According to RPBE//rev-vdW-DF2, the CH₂CH* + O* → C₂H₂* + OH* step on the (111) surface of Cu has an energy barrier measured from the isolated adsorbed reactants of 0.91 eV. At the r2SCAN+rVV10//rev-vdW-DF2 level, Mo(110): cyclo[CCHCHCHCH]* → cyclo[CCCHCHCH]* + H* (remark: not checked against measurements) shows a reaction energy with each species adsorbed separately of -0.61 eV.